| Formula | Symmetry | Theory | Remark | Result |
|---|---|---|---|---|
| C9H12N6OS | P-1 | r2SCAN+rVV10 | - | E_form -0.2 eV/atom |
| YbZn2Sb2 | P-3m1 | r2SCAN+rVV10 | - | mean Bader atomic volume of ytterbium 17.9 Å^3; mean Bader atomic volume of zinc 17.2 Å^3; mean Bader atomic volume of antimony 35.3 Å^3 |
| orthorhombic Bi3CoO6 | Cmc21, orthorhombic | r2SCAN+U | - | nearest-neighbour Co–O distance 1.80 Å; nearest-neighbour Bi–O distance 2.17 Å |
| monoclinic Na2PmSmS4 | P2/m, monoclinic | DFT-HSE06 | 4f levels left out | computed smallest direct gap 3.10 eV |